Calculated properties

| formula | case | method | remark | result |
|---|---|---|---|---|
| amorphous SiO2 | reaction Si-O + NH3 → Si-NH2 + H-O of one molecule with one Si-O bond, at one 1.63 Å bond picked for a low transition state, with the attacked Si bonded to 4 O, and the leaving O to 2 Si at an angle of 143° to the bond | r2SCAN+rVV10 | a learned potential made the glass | ZPE correction to the barrier measured from the separated reactants (free gas and empty glass) 0.05 eV; ZPE correction to ΔE_rxn (relative to the separated gas molecule and glass) 0.08 eV |
| lone ruthenium adatom on monolayer MoS2 | - | r2SCAN+rVV10 | this method missed its lab check on barriers | lowest-barrier direction's hop activation energy 0.875 eV |